- monoclinic InGaSe3 (space group P21/m, No. 11), free-standing 2D crystal, 3-layer: r2SCAN+D3(BJ) calculated bandgap energy 1.62 eV
- orthorhombic ScIn3GaN5 (space group Imm2, No. 44), (100) slab, film thickness 5.2 Å: HSE06 hybrid DFT (remark: doubtful: the cells may differ in a second way, such as a distortion that only some of them made, so their differences needn't come from the stated change) calculated bandgap energy 0.61 eV